First-principles data

* underdense amorphous InGaZnO₄ of density 5.53 g/cm³, Zn atom (bonded to 5 O; 3.16 Å from the defect) at an O vacancy (charge 0; the missing O was bonded to 2 In and 1 Ga; nearest metals In at 1.5 Å, Ga at 1.7 Å, In at 2.5 Å, Zn at 3.2 Å and In at 3.5 Å): r2SCAN (remark: such values missed their lab check; a learned potential made the glass; the sign means little, as η is near 1) electric quadrupole interaction constant C_Q(⁶⁷Zn) 18.4 MHz, asymmetry parameter of the nuclear quadrupole interaction 0.92